Calculated properties

At the DFT (PBEsol) level, Ge2SiC [P3m1] shows a lattice parameter a of 3.495 angstrom and a unit-cell parameter c of 12.05 angstrom.

According to optB88-vdW, Br on the Se site (Br_Se) (site 3 of 3) in ordered SnS₁.₂₅Se₀.₇₅ [P3m1] (16.7% Br) has a calculated ε(lowest unoccupied) − ε(highest occupied) of 0.000 eV.

At the DFT (r2SCAN) level, Ag₄FO [P2/m] shows an average volume per atom of 14.5 Å³ per atom.

At the DFT (r2SCAN) level, the (0001) surface of beta-MoSi2 [P6222] (13.1 Å film) (remark: doubtful: it includes the strain energy of another functional's geometry) shows a surface energy of 2.13 J/m^2.